DFT results

r²SCAN+U predicts that orthorhombic NiO3Th in Pnma has a largest altermagnetic splitting of 0.16 eV, a mean altermagnetic splitting of 0.023 eV and a lead of the best altermagnetic order over the best other of 9.4 meV per magnetic atom.

DFT (r2SCAN) predicts that orthorhombic YMnO3 in Pnma has a largest altermagnetic splitting of 0.07 eV, a mean altermagnetic splitting of 0.011 eV and a lead of the best altermagnetic order over the best other of 2.5 meV per magnetic atom.